Calculations on a vacancy of Ga next to a vacancy of N in wurtzite GaN (space group P63mc) (charge +3, spin 3/2, about Cs symmetry, nucleus: Ga with 4 N at 1.94 to 1.95 Å, 3.51 Å from the atom with the most spin, mean of 2 alike) with PBEsol on HSE06 geometries (remark: a state with opposed spins is lower; the ground state is unsure; the isotropic part lacks core polarization) yield an isotropic ⁶⁹Ga hyperfine coupling a of -5.50 MHz and an axial ⁶⁹Ga hyperfine coupling b (A∥ = a + 2b) of 0.19 MHz.
With PBEsol on HSE06 geometries, we obtain for a vacancy–Ge defect pair (V<sub>Ga</sub>–Ge<sub>Ga</sub>) in beta-gallium sesquioxide (space group C2/m, No. 12) (charge 0, spin 1, on the Ga site with 4 O at a mean 1.84 Å and the Ga site with 4 O at a mean 1.84 Å, about C2h symmetry, nucleus: Ga with 4 O at 1.83 to 1.86 Å, 4.28 Å from the atom with the most spin, mean of 2 alike) (remark: the isotropic part lacks core polarization) an isotropic ⁶⁹Ga hyperfine coupling a of -3.64 MHz and an axial ⁶⁹Ga hyperfine coupling b (A∥ = a + 2b) of 0.18 MHz.